- SnWMoS6 (Cm, #8), two-dimensional crystal, 2 layers: mBEEF E_vac − E_CBM 5.25 eV